Computed values

hexagonal CaMgAl(10-10) (space group P-62m), film thickness 13.5 Å
functional: r2SCAN
surface energy per unit area: 0.95 J/m^2

orthorhombic NbWRuCo5 (space group Pmm2)
functional: WC
electronic density of states near the Fermi level (within about 0.4 eV): 0.965 states/eV per atom

trigonal SrRuOsO6(11-20) (space group P312), film thickness 5.3 Å
functional: HSE06
computed band gap Eg: 1.64 eV

cubic V2WFe (space group Fm-3m), neutral W_Fe center, 32-atom supercell, elemental reference states
functional: PBEsol
E_form: 0.32 eV

In4AlGa3N2As6 (space group Cm)
functional: GFN1-xTB (tight binding)
remark: doubtful: it includes the strain energy of another functional's geometry
energy of mixing ΔE_mix (reference states: In2Al2NAs3 and In2Ga2NAs3, both in space group Pmm2): -11.38 meV/atom

KFeS3 (space group R-3m)
functional: LDA (VWN)
computed band gap Eg: 0.00 eV

FeNi5P (space group P4/mmm), Ru substituting for Fe, 1 in 4
functional: PBEsol
electronic density of states near the Fermi level (within about 0.4 eV): 0.799 states/eV per atom
near-EF spin polarization: -25.72 %
total spin moment per cell: 16.1 μ_B
largest atomic spin magnetic moment: 3.077 μ_B

trigonal HfZrNbS6 (space group P312), freestanding sheet, 2-layer-thick film
functional: vdW-DF-cx
work function Φ: 5.53 eV

tetragonal Y3PdZn2 (space group P4/mmm), neutral N_i center, supercell of 24 atoms
functional: r2SCAN
maximum host-atom displacement: 0.249 angstrom

Mg3Y2Au4, thin (10-10)-oriented layer, ~8 Å thick, indexed on the ordered crystal's axes, outermost Au replaced by Ag
functional: r2SCAN
remark: doubtful
electronic density of states near the Fermi level (within about 0.2 eV): 0.513 states/eV per atom

BaIrZnIn (space group R3m), neutral Ba interstitial, 32-atom cell, from the pure elements
functional: vdW-DF3-opt2
remark: doubtful: it includes the strain energy of another functional's geometry
E_form: 1.05 eV

Sc6BiO12 (space group R-3), neutral O vacancy (4-fold site), 38-atom cell, from the pure elements
functional: PBEsol
E_form: -0.43 eV

monoclinic Sc3Zn4Al2(001) (space group C2/m), film thickness 14.5 Å
functional: HSE03
electronic density of states near the Fermi level (within about 0.2 eV): 0.437 states/eV per atom

trigonal Ni2AgIn(10-10) (space group P-3m1), film thickness 10.2 Å
functional: r2SCAN
mean NN distance: 2.491 angstrom
separation of the film's two opposite outermost atomic planes: 8.886 angstrom
closest atom–atom distance: 2.384 angstrom

hexagonal TaMnGe(10-10) (space group P-62m), film thickness 5.6 Å
functional: PBEsol
mean NN distance: 2.501 angstrom
separation of the film's two opposite outermost atomic planes: 4.105 angstrom
closest atom–atom distance: 2.383 angstrom

tetragonal Sc3BC3(110) (space group P4/mmm), film thickness 4.7 Å
functional: PBEsol
computed band gap Eg: 0.00 eV

HP-Bi2O3
functional: LDA
computed largest Eg near the Fermi energy: 1.619 eV
computed occupied-unoccupied gap: 1.619 eV
measured: Bi2O3 (P21/c): band gap 2.8 eV (approximate)

orthorhombic LaRu2B2 (space group Fddd)
functional: r2SCAN
electronic density of states near the Fermi level (within about 0.2 eV): 0.402 states/eV per atom

BaMnCoP2, thin (100)-oriented layer, approximately 8 Å thick, with Cu on the outermost Mn sites
functional: r2SCAN
remark: doubtful
work function Φ: 3.77 eV

wurtzite ZnTe (space group P63mc), Mg substituting for Zn, 1 in 18
functional: HSE06
energy of substitution: -0.77 eV

trigonal Ta2V2CN3(11-20) (space group P3m1), film thickness 7.8 Å
functional: HSE06
remark: doubtful: it includes the strain energy of another functional's geometry
surface energy per unit area: 1.35 J/m^2

trigonal ZrRuI6 (space group P31m), Sc_Zr center, 1-in-6 replacement
functional: LDA
remark: doubtful: it includes the strain energy of another functional's geometry
energy of substitution: -0.43 eV

A15 Nb3Pt, Zr_Pt center, 1-in-8 replacement
functional: PET-OMAD-S (machine-learned potential)
energy of substitution: 2.07 eV

GaAl4PSb4 (space group Imm2), (100) surface, 8.5 Å film
functional: HISS
computed minimum direct band gap: 1.737 eV

tetragonal MoGe2, Ta_Ge center, 1-in-18 replacement
functional: PET-MAD-S 1.6 (machine-learned potential)
energy of substitution: 0.63 eV

monoclinic Li2BaSiSTe3 (space group Cm)
functional: LDA
hole effective mass (harmonic mean over directions): 0.536 m_0

ilmenite-type ZnSiO3 (space group R-3), (11-20) surface, 9.5 Å film
functional: optB88-vdW
electron affinity (EA): 4.09 eV

tetragonal Sr2Cu2ZnO2S2 (space group I4/mmm), Cl_S center, with 25% chlorine
functional: r2SCAN
length of lattice vector a: 3.992 angstrom
lattice parameter c: 18.63 angstrom
average bond length at the dopant site (4 nearest neighbors): 2.904 angstrom
change in average atomic volume: 4.933 %

GdNiO3 (space group R-3c)
functional: TM
remark: doubtful
electronic density of states near the Fermi level (within about 0.4 eV): 0.190 states/eV per atom

Hf2TaSe6 (space group R-3)
functional: rVV10
second-order elastic constant C33: 48.28 GPa
second-order elastic constant C44: 12.93 GPa
Poisson's ratio (Voigt–Reuss–Hill average): 0.234

tetragonal Fe4NiAl5 (space group P4/mmm), Au_Ni center, 1-in-4 replacement
functional: r2SCAN
remark: doubtful
electronic density of states near the Fermi level (within about 0.4 eV): 0.451 states/eV per atom
near-EF spin polarization: -26.90 %
total spin moment per cell: 10.96 μ_B
largest atomic spin magnetic moment: 2.518 μ_B

Cs2KMoBr4Cl2 (space group I4/mmm)
functional: optPBE-vdW
E_form: -1.68 eV atom⁻¹